Calculated properties

We ran hybrid DFT (HSE06) on Na incorporated on the Ga sublattice in wurtzite gallium nitride in P63mc, no. 186 (net spin 3 μB at charge +1 and 2 μB at charge 0) (remark: the spin is unsure; such values missed their lab check) and found that its FWHM at 0 K of the luminescence from electron capture by a centre of charge +1 is 0.29 eV. When interstitial O in monoclinic HfO2 in P21/c (net spin 1 μB at charge -1 and 0 μB at charge -2) is calculated with hybrid DFT (HSE06) (remark: one charge is never the lowest (negative U); such values missed their lab check), the FWHM at 0 K of the luminescence from electron capture by a centre of charge -1 is 0.63 eV. We ran DD-r²SCAN on a lattice vacancy complexed with F in an interstitial position in diamond cubic silicon (net spin 0 μB at charge +1 and 1 μB at charge 0) (remark: such values missed their lab check) and found that its emission FWHM at 0 K for hole capture in charge state 0 is 0.06 eV. We ran DD-r²SCAN on Re on Si's site in β-Si3N4 in P63/m (net spin 1 μB at charge -4 and 2 μB at charge -5, in a metastable form at charge -5) (remark: one charge is never the lowest (negative U); an unsure charge correction; such values missed their lab check) and found that its emission FWHM at 0 K for hole capture in charge state -5 is 0.47 eV. When Be incorporated on the Si sublattice in 4H-silicon carbide in P63mc, no. 186 (on the hexagonal site of Si, net spin 1 μB at charge -1 and 0 μB at charge -2) is calculated with DD-r²SCAN (remark: such values missed their lab check), the FWHM at 0 K of the luminescence from electron capture by a centre of charge -1 is 0.54 eV. We ran DFT (r2SCAN) on a substitutional Fe impurity in cubic diamond (carbon) (net spin 0 μB at charge 0 and 1 μB at charge -1) (remark: such values missed their lab check) and found that its FWHM at 0 K of the luminescence from electron capture by a centre of charge 0 is 0.24 eV and its emission FWHM at 0 K for hole capture in charge state -1 is 0.24 eV. We ran HISS on S incorporated on the O sublattice complexed with an O vacancy in quartz (silica) in P3221, no. 154 (net spin 1 μB at charge +1 and 0 μB at charge 0, in a metastable form at charge 0) (remark: one charge is never the lowest (negative U); such values missed their lab check) and found that its FWHM at 0 K of the luminescence from electron capture by a centre of charge +1 is 0.69 eV and its emission FWHM at 0 K for hole capture in charge state 0 is 0.67 eV.